DFT results

baddeleyite-type hafnium oxide, silicon–barium defect pair (Si_Hf–Ba_Hf), charge -2, C1 symmetry, local vibrational mode: the highest of 2, mainly a stretch of O-Si
functional: DFT (r2SCAN)
remark: its lab check passed, but had no case like this
harmonic vibrational frequency: 896 cm⁻¹
harmonic vibrational frequency with silicon-30 substituted for the defect's silicon-28 atom: 893 cm⁻¹
harmonic wavenumber after ¹⁶O → ¹⁸O isotopic substitution of one oxygen atom 1.67 Å from the defect's silicon: 859 cm⁻¹